Ca4AgO5 [I4/m] by r2SCAN meta-GGA → E_f -2.6 eV atom⁻¹
Al2CS [R-3m] by RPA@r2SCAN → E_f -0.6 eV atom⁻¹
4H-silicon carbide, P63mc starting geometry by DFT-LDA → E_f -0.3 eV atom⁻¹ [observed: formation enthalpy = -66.6 kJ/mol (4H)]
Ta3Cu2 [I4/mmm] by MACE-MPA-0 (machine-learned potential) → E_f 0.1 eV atom⁻¹
CrHfN [P4/nmm] by BEEF-vdW → E_f -1.1 eV atom⁻¹
MgZn4O5 [Immm] by MACE-MPA-0 (machine-learned potential) → E_f -1.7 eV atom⁻¹
Zn2Hg2CdTe5 [R3m] by GGA-PBEsol → E_f -0.3 eV atom⁻¹
Cu2CdSiSe2Te2 [Fmm2] by SG4 → E_f -0.2 eV atom⁻¹